Calculated properties

AuLuO₂ in P6₃/mmc, (11-20)-oriented surface by r²SCAN -> surface energy per unit area 1.1 J m-2
Ca₄InRh in P-1, (100)-oriented surface by r²SCAN -> surface energy per unit area 0.7 J m-2
Y6Ir5 in C2/m, (001) surface by r2SCAN+rVV10 -> surface energy per unit area 1.3 J m-2
Mg3HgTe4 in I-42m, (101) surface by r2SCAN+rVV10 -> surface energy per unit area 0.5 J m-2
9R Li in R-3m, (10-11) surface by r²SCAN -> surface energy per unit area 0.5 J m-2
Cr₃InMn₂Se₈ in R-3m, (01-12)-oriented surface by r²SCAN (remark: may be polar) -> surface energy per unit area 0.6 J m-2
Sc4Pt2In5 in P2/m, (001) surface by r²SCAN -> surface energy per unit area 1.1 J m-2
As₂In₂Sr in P6₃/mmc, (0001)-oriented surface by r2SCAN+rVV10 -> surface energy per unit area 1.0 J m-2
CuNiZr₄ in I422, (100)-oriented surface, spin-paired calculation by r²SCAN -> surface energy per unit area 1.9 J m-2
GaIr₂SiSr in P4/nmm, (112)-oriented surface by r²SCAN -> surface energy per unit area 1.3 J m-2
CdErGa in P-62m, (21-31)-oriented surface by r²SCAN -> surface energy per unit area 1.3 J m-2
La2Ti2O7 in C2/m, (20-1) surface by r²SCAN (remark: may be polar) -> surface energy per unit area 1.1 J m-2
O₈Sn₃Ti in Immm, (010)-oriented surface by r²SCAN -> surface energy per unit area 1.2 J m-2
γ-P3N5 in Imm2, (101) surface by r²SCAN (remark: may be polar) -> surface energy per unit area 1.7 J m-2
Hg₂Se₃Zn in Imm2, (130)-oriented surface by r2SCAN+rVV10 -> surface energy per unit area 0.4 J m-2
CuIr₃ in Pm-3m, (221)-oriented surface by r²SCAN -> surface energy per unit area 2.2 J m-2